DFT results

When Bi2FeGaO6 [R3, no. 146] is calculated with r²SCAN+U, the site magnetic moment (max.) is 3.93 μB, the μ_0M is 0.00 T and the magnetic energy difference ΔE = E_other − E_FM (lowest-energy other order) is -17 meV per magnetic atom. We ran HSE06 on Be5Ge2N6 [C222, no. 21] and found that its magnetization M is 0.0 μB/atom. When the (11-21) surface of PbGe2O6 [P321, no. 150] is calculated with r2SCAN, the surface formation energy is 1.2 J/m^2. When Mg9Zn3N8 [P4/mmm] is calculated with r²SCAN with the gap of HSE06, with independent particles, the thin-film extinction coefficient (k) at λ = 193 nm is 1.19 and the film refractive index at 193 nm is 2.06. When ZnBeFe2Si2O8 [R3] is calculated with r²SCAN+U, the average linear thermal expansion coefficient at 300 K from r2SCAN+U in the full quasi-harmonic approximation is 1.5 ppm/°C, the fraction of the positive contribution to thermal expansion canceled by modes with negative Grüneisen parameters at 300 K (r2SCAN+U) is 51 % and the thermoelastic relaxation strength at 300 K (r2SCAN+U) is 0.35 parts per thousand. We ran perturbation theory (r²SCAN) on α-zirconium nitride iodide (temperature: 300, bands: hse06, carriers: electrons, doping: 18) and found that its high-frequency dielectric constant used as input to AMSET is 6.0. We ran r2SCAN on CuSc2PS2 [R3m, no. 160] and found that its volume is 18 Å^3/atom. When K3HTe [Pm-3m, no. 221] is calculated with r2SCAN, the B_0 is 17 GPa.